In3AlGa2Sb6 (space group P31m) by AM05 => alloy formation enthalpy from the P3m1 parent compounds InGaSb2 and InAlSb2 1.237 meV atom⁻¹